Computed values

Q: What does r2SCAN meta-GGA give for the (100) surface of BaSn2Ge2 (I4/mmm) (7.4 Å film)?
A: The calculated energy gap is 0.0 eV.